formula, case, theory, substitution energy [eV]
alpha-Ti3AlC2, "O on the C site (OC), site fraction 1/16", DFT (PBEsol), -3.90